Q: What does r²SCAN give for Cu6CaSb4 (space group #174)?
A: The electrons per atom (filled shells, Cu 3d) is 9.8, the band centre from the Fermi level (filled shells, Cu 3d) is -3.44 eV, the electrons per atom (filled shells, Sb 5s) is 1.8, the band centre from the Fermi level (filled shells, Sb 5s) is -9.76 eV, the electrons per atom (filled shells, Sb 5p) is 3.9 and the band centre from the Fermi level (filled shells, Sb 5p) is -3.71 eV.

Task: estimate the r²SCAN result for Ba3CdRu2O9 (space group P63/mmc).
Answer: electrons per atom (filled shells, O 2p) 5.1 and band centre from the valence band top (filled shells, O 2p) -2.70 eV

Q: What does r²SCAN+rVV10 give for W3MoTe2Se4S2 (space group P3m1)?
A: The electrons per atom (filled shells, W 5d) is 5.0, the band centre from the valence band top (filled shells, W 5d) is -3.43 eV, the electrons per atom (filled shells, Mo 4d) is 5.2, the band centre from the valence band top (filled shells, Mo 4d) is -3.37 eV, the electrons per atom (filled shells, Te 5s) is 1.8 and the band centre from the valence band top (filled shells, Te 5s) is -11.45 eV.

Task: estimate the r²SCAN result for Sn4GaNi3La2 (space group #115).
Answer: electrons per atom (filled shells, La 5d) 2.2, band centre from the Fermi level (filled shells, La 5d) -2.42 eV, electrons per atom (filled shells, La 4f) 0.2, band centre from the Fermi level (filled shells, La 4f) -1.55 eV, electrons per atom (filled shells, Ni 3d) 8.9 and band centre from the Fermi level (filled shells, Ni 3d) -1.73 eV

Task: estimate the r²SCAN result for Na2LiSc3Se6 (space group C2/m).
Answer: electrons per atom (filled shells, Sc 3d) 1.6, electrons per atom (filled shells, Se 4p) 4.9 and band centre from the valence band top (filled shells, Se 4p) -2.13 eV

Task: estimate the r²SCAN+rVV10 result for Ba2Te2S5 (space group #2).
Answer: electrons per atom (filled shells, Ba 5p) 6.0, band centre from the valence band top (filled shells, Ba 5p) -12.64 eV, electrons per atom (filled shells, Te 5s) 1.8, band centre from the valence band top (filled shells, Te 5s) -11.82 eV, electrons per atom (filled shells, Te 5p) 3.5 and electrons per atom (filled shells, S 3p) 4.9

Q: What does r²SCAN give for Zr3Cu3C (space group Fd-3m)?
A: The electrons per atom (filled shells, Zr 4d) is 3.0, the band centre from the Fermi level (filled shells, Zr 4d) is -2.40 eV, the electrons per atom (filled shells, Cu 3d) is 9.7, the band centre from the Fermi level (filled shells, Cu 3d) is -3.16 eV, the electrons per atom (filled shells, C 2p) is 3.3 and the band centre from the Fermi level (filled shells, C 2p) is -3.42 eV.

Task: estimate the r²SCAN result for Sc2HfCo2 (space group C2/c).
Answer: electrons per atom (filled shells, Sc 3d) 1.8, band centre from the Fermi level (filled shells, Sc 3d) -1.84 eV, electrons per atom (filled shells, Hf 5d) 3.3, band centre from the Fermi level (filled shells, Hf 5d) -2.04 eV, electrons per atom (filled shells, Co 3d) 7.9 and band centre from the Fermi level (filled shells, Co 3d) -1.89 eV